First-principles data

We ran DFT (r2SCAN) on tetragonal Sr₅Pb₃F in I4/mcm and found that its density is 5.89 g/cc, its energy relative to competing phases is -9 meV/atom, its cohesive energy per atom is 3.35 eV/atom and its density of states at the Fermi level is 0.45 per eV per atom.

We ran DFT (r2SCAN) on rhombohedral La₄Os₁₂Ir₃As₄₉ in R3̄ and found that its shear modulus G is 90 GPa and its E-modulus is 222 GPa.

We ran r²SCAN+D4 on trigonal Au₂TiTe₆ in P3̄1m and found that its magnetic moment is 0.0 Bohr magnetons per atom.

When Ti4Mo5Al23 in P4/mmm is calculated with DFT (r2SCAN) (remark: the magnetic order is undecided), the maximum atomic magnetic moment μ_max is 0.51 μB, the spontaneous magnetization is 0.00 T, the absolute value of the spin polarization at EF is 0.00 % and the magnetic energy difference ΔE = E_other − EFM (lowest-energy other order) is -2 meV per magnetic atom.

We ran DFT (PBEsol) on the (041) surface of TiGe2 in Cmcm and found that its E_surf is 1.3 J m-2.

When tetragonal Sn₂GeO₆ in P4₂/mnm is calculated with DFT (r2SCAN), the density is 6.72 g/cc, the energy relative to competing phases is 28 meV/atom and the cohesive energy per atom is 4.83 eV/atom.

As measured, K2Ti6O13 (C2/m) has a Young's modulus of 280 GPa (single crystal, whisker, tensile). When jeppeite (potassium hexatitanate) is calculated with DFT (r2SCAN), the shear modulus G is 60 GPa and the E-modulus is 155 GPa.

When Y3Hf2N5 in C2/m is calculated with DFT (r2SCAN), the surface energy of the most stable facet and termination is 1.34 J m-2 and the Φ (lowest-energy face, lowest-energy termination) is 1.54 eV.

When trigonal Li₅Ga₂C₁₂ in P3̄m1 is calculated with r²SCAN+rVV10, the bulk modulus B0 is 115 GPa.

We ran DFT (r2SCAN) on a He interstitial (Heᵢ) in thortveitite-type scandium disilicate and found that its binding energy of a single interstitial He atom is -0.80 eV, its effective volume of one added helium atom is 2.1 Å3 and its change in total cell magnetisation on addition of one helium atom is 0.00 μB.

When Zn16Ge15BiSb31Te in P1 is calculated with HSEsol, the density is 5.74 g/cc and the energy relative to competing phases is 41 meV/atom.

Experimentally, SiC (3C) has a band gap of 2.3 eV (indirect; same value listed for 0 K and room temperature). We ran hybrid DFT (HSE06) on orthorhombic silicon carbide in Aem2 and found that its calculated band gap Eg is 3.2 eV.

We ran DFT (r2SCAN) on monoclinic Ba₂Y₂O₅ in C2/m and found that its magnetic moment is 0.0 Bohr magnetons per atom.

When tetragonal Mn₃Os₂Ir₄(105) surface in I4/mmm is calculated with DFT (r2SCAN), the WF is 4.7 eV.

When triclinic LiScU₂O₄Cl₈(001) surface in P1̄ is calculated with r²SCAN+rVV10, the semilocal ionisation potential IP = E_vac − EV is 8.17 eV and the EA (semi-local DFT) is 6.22 eV.

When 2H-barium cobaltite (element: O) is calculated with r²SCAN+U, the E_f(V_O) at the surface is 1.60 eV.